Simulation summary

## ordered In₀.₅Ga₀.₅Sb in Cm
GGA-PBEsol results
remark: without LO-TO splitting
top optical phonon: 146 cm⁻¹

## Ba₂GeSe₂TeS in Pm
r²SCAN results
density: 4.826 g/cm³
mean distance to the nearest neighbour: 2.616 Å
lattice constant a: 7.248 Å
lattice constant b: 7.237 Å
lattice constant c: 9.192 Å
β of the conventional cell: 108.4 °

## GeSiCSn in R3m, (11-20) face, slab thickness = 7.4 Å
GGA-PBEsol results
mean distance to the nearest neighbour: 2.052 Å
distance between the film's outermost nuclei: 6.771 Å
shortest distance between two atoms: 1.792 Å

## A15 Nb₃Pt
LDA results
energy of formation: -0.42 eV per atom